First-principles data

We ran r2SCAN on In5Sn2 in C2/m, monoclinic ([100] axis strained by +1.5%, remaining dimensions unchanged) (remark: doubtful) and found that its density of states within about 0.2 eV of the Fermi energy is 0.442 states/eV per atom.
We ran PET-MAD-S 1.6 (machine-learned potential) on BaLa3Te4 in Cmmm, orthorhombic and found that its ΔEf is -1.88 eV per atom.
When PdZrF6 in R-3, rhombohedral (P = 1.5 GPa) is calculated with PBEsol, the density of states within about 0.2 eV of the Fermi energy is 1.028 states/eV per atom.
When Tm3PbSi in Pm-3m, cubic is calculated with PET-OMat-S (machine-learned potential), the lowest zone-centre optic mode frequency (negative when imaginary) is 42.48 cm⁻¹.
We ran r2SCAN on V6AlSn in Pm-3, cubic and found that its volume is 14.4 Å^3/atom.
We ran HSEsol on IrCu2Al4 in Cmmm, orthorhombic and found that its calculated bandgap is 0.00 eV.
We ran SOGGA on MgCdO2 in P4/nmm, tetragonal and found that its ΔEf is -1.80 eV per atom.
We ran r2SCAN on HfNiAl in P-62m (-3.6% uniaxial strain along [1-100]) and found that its cell length a is 6.619 Å, its unit cell dimension c is 3.588 Å, its crystal density is 9.578 g/cc, its mean NN distance is 2.537 Å, its min. Hf–1NN distance is 2.678 Å and its distance from Hf to its farthest first-shell neighbor is 3.001 Å.